Simulation summary

Formula & Space group & Functional & Result \\
\hline
Bi2FeAlO6 & Fm-3m & PBE & ρ$_{calc}$ 9.012 g/cm3; ⟨d$_{NN}$⟩ 2.055 Å; cell parameter a 7.605 Å; ⟨d$_{NN}$⟩ (Bi site, 12-fold coordination) 2.689 Å \\
Nb$_{2}$TaC$_{3}$ & Immm & r2SCAN & ρ$_{calc}$ 9.947 g/cm3; ⟨d$_{NN}$⟩ 2.228 Å; cell parameter a 3.164 Å; unit-cell parameter b 4.474 Å; cell parameter along the c axis 9.498 Å; ⟨d$_{NN}$⟩ (C site, 6-fold coordination) 2.238 Å \\